First-principles data

indium tin fluoride InSnF₃ (R-3), (0001) facet, against: Si by band alignment in G0W0 (on r2SCAN's bands) → G0W0 ionization potential 6.28 eV, depth of the G0W0 quasiparticle conduction band edge below the vacuum level 2.52 eV, CBO vs Si (G0W0, most stable face) 2.10 eV, G0W0 valence band offset E_v(Si) − E_v(material) for the most stable surface 0.35 eV, G₀W₀ limiting barrier height for carriers from silicon 0.35 eV
TlBiO2(NO3)2 (P2221), (010) surface by band alignment in G0W0 (on r2SCAN's bands) → G0W0 ionization potential 9.43 eV, one-shot GW electron affinity at the most stable facet 6.48 eV
strontium bismuth oxide SrBi₂O₆ (P-31m), (0001) facet by band alignment in G0W0 (on r2SCAN's bands) → G0W0 ionization potential 6.73 eV, one-shot GW electron affinity at the most stable facet 3.60 eV
defect chalcopyrite mercury thiogallate (I-4), (100) facet by band alignment in G0W0 (on r2SCAN's bands) → G0W0 ionization potential 8.05 eV, one-shot GW electron affinity at the most stable facet 5.01 eV